When ScNbC2 (R-3m) (+0.5% biaxial strain in the (0001) plane) is calculated with vdW-DF-C09 (remark: doubtful: it includes the strain energy of another functional's geometry), the E(ε) − E(0) is 3.205 meV/atom.

When W2MoO9 (Cmmm) (+2% biaxial strain in the (010) plane, other dimensions held) is calculated with DFT-PBE, the E(ε) − E(0) is 16.97 meV/atom and the average in-plane stress (σ_xx + σ_yy)/2 (tensile > 0) is 8.722 GPa.